First-principles data

formula	case	method	remark	result
B-doped wurtzite Al0.67Sc0.33N with B on 16.7% of cation sites	(0001) layer biaxially strained by +3%, one quasi-random Al24Sc16B8N48 structure, one polar domain	r2SCAN+rVV10	this method missed its lab check	substrate-clamped piezoelectric constant d33,f in the out-of-plane direction 19.26 pm/V
wurtzite-phase AlN	(0001) film, equibiaxial in-plane strain -3%, uniformly polarized single domain	r2SCAN+rVV10	not checked against measurements	substrate-clamped piezoelectric constant d33,f in the out-of-plane direction 2.17 pm/V
wurtzite-structure AlN with 6.25% anion-site occupancy by oxygen and 2.08% charge-compensating metal-site vacancies	(0001) film at +1% biaxial strain, Al47N45O3 cell, single domain	DFT-PBEsol	the same calculation in r2SCAN+rVV10 missed its lab check	substrate-clamped piezoelectric constant d33,f in the out-of-plane direction 5.72 pm/V
Gd-doped polar orthorhombic HfO2 (Pca2₁) with Gd on 12.5% of cation sites and charge-compensating vacancies on 3.12% of O sites	(001) layer strained biaxially by 0%, random alloy modelled by a single Hf28Gd4O62 SQS, no domain walls, long axis as 1 and polarization direction as 3, fluorite taken as the nonpolar reference	DFT-PBEsol	not checked against measurements	substrate-clamped piezoelectric constant d33,f in the out-of-plane direction -1.87 pm/V
magnesium- and titanium-codoped wurtzite AlN, with 8.33% and 8.33% of cation sites occupied, respectively	(0001) layer biaxially strained by +2%, one quasi-random Al40Mg4Ti4N48 structure, one polar domain	DFT-PBEsol	the same calculation in r2SCAN+rVV10 missed its lab check	substrate-clamped piezoelectric constant d33,f in the out-of-plane direction 11.19 pm/V
polar orthorhombic (Pca21) Hf0.5Zr0.5O2 with Mg on 3.12% of the cation sites and compensating vacancies on 1.56% of the O sites	(111) film at 0% biaxial strain, one quasi-random Zr16Hf15MgO63 cell, single domain, axis 1 the long one and 3 along the polarization as counted from fluorite	DFT-PBEsol	not checked against measurements	substrate-clamped piezoelectric constant d33,f in the out-of-plane direction -1.75 pm/V
polar orthorhombic (Pca21) HfO2 with Gd on 6.25% of the cation sites and compensating vacancies on 1.56% of the O sites	(001) film at -2% biaxial strain, one quasi-random Hf30Gd2O63 cell, single domain, axis 1 the long one and 3 along the polarization as counted from fluorite	DFT-PBEsol	not checked against measurements	substrate-clamped piezoelectric constant d33,f in the out-of-plane direction -2.11 pm/V
polar orthorhombic (Pca21) ZrO2 with Gd on 6.25% of the cation sites, Ga on 6.25% of the cation sites and compensating vacancies on 3.12% of the O sites	stress-free, one quasi-random Zr28Gd2Ga2O62 cell, single domain, axis 1 the long one and 3 along the polarization as counted from fluorite	DFT-r2SCAN	not checked against measurements; functionals disagree widely	effective thin-film piezoelectric constant d33,f, clamped in plane, along c 6.30 pm/V